## Al4 Ni15 Si1 (P4/mmm, No. 123)
r2SCAN results
field gradient Vzz (Si): -0.02 ×10²¹ V/m²

## Ti2Ta4Al3C3 (C2/c)
r2SCAN results
volume: 14.1 Å³ per atom